DFT results

compound & space group & functional & energy of formation [eV per atom] \\
\hline
ZrHf3O8 & Pmmm, #47 & DFT-PBEsol & -3.60 \\